Simulation summary

orthorhombic Sc₃Sb₂Se (Immm)
functional: r2SCAN
R(450 nm): 40 %
R(550 nm): 39 %
R(633 nm): 38 %
R(650 nm): 38 %

hexagonal intermetallic La₃Pt₂Ga₃ (P6̄2m)
functional: r2SCAN
R(450 nm): 45 %
R(550 nm): 60 %
R(633 nm): 66 %
R(650 nm): 66 %

monoclinic intermetallic Ca₈Ir₂Ga (C2/m)
functional: r2SCAN
R(450 nm): 47 %
R(550 nm): 51 %
R(633 nm): 56 %
R(650 nm): 56 %

orthorhombic scandium silver carbide Sc₃AgC (Imma)
functional: r2SCAN
R(450 nm): 45 %
R(550 nm): 48 %
R(633 nm): 44 %
R(650 nm): 42 %

rhombohedral intermetallic ScMg₃In (R3m)
functional: r2SCAN
R(450 nm): 55 %
R(550 nm): 63 %
R(633 nm): 65 %
R(650 nm): 65 %

tetragonal intermetallic Ba₂Pt₄Ga₃Sn (P4̄m2)
functional: r2SCAN
R(450 nm): 44 %
R(550 nm): 66 %
R(633 nm): 67 %
R(650 nm): 67 %

tetragonal magnesium nickel hydride Mg₂Ni₂H₅ (P4/mmm)
functional: r2SCAN
R(450 nm): 40 %
R(550 nm): 50 %
R(633 nm): 45 %
R(650 nm): 46 %

monoclinic intermetallic LaAc₂ThBi₄ (P2/m)
functional: r2SCAN+rVV10
R(450 nm): 41 %
R(550 nm): 38 %
R(633 nm): 38 %
R(650 nm): 38 %

tetragonal intermetallic VW₆Mo (P4/mmm)
functional: r2SCAN
R(450 nm): 52 %
R(550 nm): 54 %
R(633 nm): 57 %
R(650 nm): 58 %

Ag2Au9Zn (P4/mmm)
functional: r2SCAN
R(450 nm): 42 %
R(550 nm): 76 %
R(633 nm): 90 %
R(650 nm): 90 %

LaRuAs2 (I4/mmm)
functional: r2SCAN
R(450 nm): 47 %
R(550 nm): 53 %
R(633 nm): 52 %
R(650 nm): 54 %

monoclinic intermetallic Ru₄Al₁₃ (C2/m)
functional: r2SCAN
R(450 nm): 41 %
R(550 nm): 41 %
R(633 nm): 40 %
R(650 nm): 40 %

tetragonal terbium iridium silicide TbIr₂Si₂ (P4/nmm)
functional: r2SCAN
R(450 nm): 45 %
R(550 nm): 48 %
R(633 nm): 54 %
R(650 nm): 54 %

orthorhombic intermetallic La₃Co₂Sn₇ (Cmmm)
functional: r2SCAN
R(450 nm): 52 %
R(550 nm): 54 %
R(633 nm): 54 %
R(650 nm): 54 %

orthorhombic intermetallic Mg₈AuSn₂ (Immm)
functional: r2SCAN
R(450 nm): 75 %
R(550 nm): 74 %
R(633 nm): 72 %
R(650 nm): 71 %

tetragonal intermetallic BaZnGa₆ (P4/mmm)
functional: r2SCAN
R(450 nm): 62 %
R(550 nm): 60 %
R(633 nm): 61 %
R(650 nm): 60 %